First-principles data

crystal	symmetry	system	theory	remark	result
MnPSe4	C2/m	Cl substituting for Se (next to 1 Mn and 2 P), 1 in 24	rVV10	-	density of electronic states g(E) within roughly 0.4 eV on either side of the Fermi level 0.374 states/eV per atom; spin polarization around the Fermi energy -1.98 %; net μ_spin per cell 13.44 μB; maximum site-projected spin moment 2.658 μB
Ir5Rh4Co	P4/mmm	-	DFT (PBEsol)	without LO-TO splitting	highest phonon wavenumber at q = 0 (without LO–TO splitting) 261 cm-1
Ba₃Hf₂VO₉	P3̄m1	neutral vanadium self-interstitial, relative to the pure elements, supercell of 30 atoms	DFT (PBEsol)	doubtful	defect formation enthalpy ΔH_f 4.21 eV
LaPt₄Zn₆	P6̄m2	point defect v_Zn⁰ (12-fold site), relative to the pure elements, supercell of 33 atoms	optB88-vdW	doubtful: it includes the strain energy of another functional's geometry	defect formation enthalpy ΔH_f 1.37 eV
Sc₄RhPd₃	P4/mmm	point defect Ni_Pd (next to 6 Pd and 8 Sc), 1/12 substitution	r2SCAN meta-GGA	-	substitution energy 0.91 eV
In₄SbSe₃	I4/mmm	-	r²SCAN+D3(BJ)	-	atomic volume 25.3 Å^3/atom
NiFe	P4/nmm	(100) surface, 7.3 Å film	DFT (PBEsol)	-	density of electronic states g(E) within roughly 0.2 eV on either side of the Fermi level 1.136 states/eV per atom; spin polarization around the Fermi energy -59.94 %; maximum site-projected spin moment 2.788 μB
CaMgAgGa	F4̄3m	point defect Li_Ag, 1/8 substitution	r²SCAN+SOC	doubtful: it includes the strain energy of another functional's geometry	substitution energy 0.00 eV
Hf₄S₄SeTe₃	P3m1	point defect O_S (site 2 of 4), 1/12 substitution	rVV10	-	density of electronic states g(E) within roughly 0.4 eV on either side of the Fermi level 0.292 states/eV per atom
Ta₂MoSe₄Te₂	P3m1	point defect v_Se⁰ (site 1 of 4), 36-atom host supercell	rev-vdW-DF2	doubtful: the cells may differ in a second way, such as a distortion that only some of them made, so their differences needn't come from the stated change	density of electronic states g(E) within roughly 0.4 eV on either side of the Fermi level 0.465 states/eV per atom
Ta₃Mo (100) surface	I4/mmm	film thickness 9.2 Å	r2SCAN meta-GGA	-	workfunction 4.74 eV
V₃W₃Cr₂ (010) surface	Immm	film thickness 8.5 Å	GAM	doubtful: it includes the strain energy of another functional's geometry	E_surf 3.64 J/m^2